According to DD-RSH-CAM, Ni substituting for Si in hafnon (hafnium(IV) silicate) has a distance from the Ni atom to its nearest neighbour, O (charge -2) of 1.84 Å and a displacement of the Ni atom from the lattice site (charge -2) of 0.10 Å.
According to DFT (r2SCAN), Ni substituting for Ta in ferroelectric lithium metatantalate has a distance from the Ni atom to its nearest neighbour, O (charge -1) of 1.89 Å, a displacement of the Ni atom from the lattice site (charge -1) of 0.09 Å, a distance from the Ni atom to its nearest neighbour, O (charge -2) of 1.92 Å, a displacement of the Ni atom from the lattice site (charge -2) of 0.09 Å, a distance from the Ni atom to its nearest neighbour, O (charge -3) of 2.03 Å and a displacement of the Ni atom from the lattice site (charge -3) of 0.10 Å.